ordered Hf0.5Ti0.5Si in No. 26, neutral vacant Ti site (site 1 of 2), 32 atoms per supercell, pure elements as reference
functional: LDA
formation energy: 3.5 eV

HfZrTi4N6 in P-1, neutral O interstitial, 24-atom cell, from the pure elements
functional: r²SCAN+D3(BJ)-ATM
remark: doubtful: it includes the strain energy of another functional's geometry
formation energy: 1.0 eV

Ga2BAl3N6 in P31m, neutral Al-on-Ga antisite, 36-atom cell, from the pure elements
functional: MACE-MPA-0 (machine-learned potential)
formation energy: -1.7 eV

In2GaSb3 in P3m1, neutral Ga-on-In antisite (site 1 of 2), 24-atom cell, from the pure elements
functional: PBEsol
remark: doubtful: it includes the strain energy of another functional's geometry
formation energy: 0.1 eV

InGaO3 in No. 155, neutral Ga-on-In antisite, 40 atoms per supercell, pure elements as reference
functional: optB86b-vdW
remark: doubtful: it includes the strain energy of another functional's geometry
formation energy: -0.9 eV

Ga2AlAs3 in No. 44, neutral Ga-on-Al antisite, 30 atoms per supercell, pure elements as reference
functional: LDA
remark: doubtful: it includes the strain energy of another functional's geometry
formation energy: 0.3 eV

LiGaSiO4 in C2/m, neutral Li vacancy, 28-atom cell, from the pure elements
functional: LDA
remark: doubtful: it includes the strain energy of another functional's geometry
formation energy: 5.7 eV

GeSi2C3 in No. 156, neutral vacant C site (next to 3 Ge and 1 Si), 24 atoms per supercell, pure elements as reference
functional: LDA
remark: doubtful: it includes the strain energy of another functional's geometry
formation energy: 2.4 eV

TiMoSi2 in No. 31, neutral Si-on-Ti antisite, 32 atoms per supercell, pure elements as reference
functional: PET-OMAD-S (machine-learned potential)
formation energy: 3.7 eV

InGaAlP3 in No. 156, neutral Ga-on-P antisite (next to 1 Al and 3 Ga), 24 atoms per supercell, pure elements as reference
functional: PBEsol
remark: doubtful
formation energy: 2.3 eV

ordered Sc0.6Al0.4N in No. 12, neutral vacant N site (next to 1 Al and 5 Sc), 30 atoms per supercell, pure elements as reference
functional: PBEsol
formation energy: 3.8 eV

cadmium selenochromite spinel, neutral native Se interstitial, 28 atoms per supercell, pure elements as reference
functional: LDA
remark: doubtful: it includes the strain energy of another functional's geometry
formation energy: 1.5 eV

Cd4MnTe5 in I-4, neutral Te vacancy (next to 4 Cd), 30-atom cell, from the pure elements
functional: MACE-MPA-0 (machine-learned potential)
formation energy: 2.6 eV

ordered MoSe1.25S0.75 in No. 1, neutral Se-on-Mo antisite (site 4 of 4), 24 atoms per supercell, pure elements as reference
functional: rVV10
remark: doubtful: it includes the strain energy of another functional's geometry
formation energy: 5.5 eV

hexagonal cupric sulfide, neutral vacant Cu site (3-fold site), S-rich limit, 36-atom supercell
functional: PBE+D4
remark: doubtful: it includes the strain energy of another functional's geometry
formation energy: 0.3 eV

ordered WGe0.5Si1.5 in No. 10, neutral Ge-on-Si antisite (next to 1 Ge, 4 Si and 5 W), 24 atoms per supercell, pure elements as reference
functional: WC
remark: doubtful: it includes the strain energy of another functional's geometry
formation energy: 0.8 eV

ordered In0.8Ga0.2As in No. 8, neutral vacant In site (site 1 of 4), 30 atoms per supercell, pure elements as reference
functional: r2SCAN
remark: doubtful
formation energy: 3.7 eV

K2TaNbO6 in Pm, neutral O vacancy (site 5 of 5), 30-atom cell, from the pure elements
functional: r2SCAN
remark: doubtful: it includes the strain energy of another functional's geometry
formation energy: 5.9 eV

In2NAs in No. 160, neutral vacant As site, 28 atoms per supercell, pure elements as reference
functional: vdW-DF-cx
remark: doubtful: it includes the strain energy of another functional's geometry
formation energy: 0.1 eV

RbZn4As3 in P4/mmm, neutral Zn vacancy, 32-atom cell, from the pure elements
functional: MS2
remark: doubtful: it includes the strain energy of another functional's geometry
formation energy: 0.9 eV

ordered Ba0.5Sr0.5F2 in No. 166, neutral Sr-on-Ba antisite, 24 atoms per supercell, pure elements as reference
functional: PBE
formation energy: -0.1 eV

TiNiGe in No. 62, neutral Ti-on-Ge antisite, 24 atoms per supercell, pure elements as reference
functional: MACE-MPA-0 (machine-learned potential)
formation energy: 2.4 eV

ordered Cd0.5Zn0.5S0.2Te0.8 in No. 1, neutral native Zn interstitial, 40 atoms per supercell, pure elements as reference
functional: r2SCAN
formation energy: 1.3 eV

Li2Be2GeS in No. 99, neutral vacant Ge site, 24 atoms per supercell, pure elements as reference
functional: PBE+D3(BJ)
remark: doubtful: it includes the strain energy of another functional's geometry
formation energy: 3.1 eV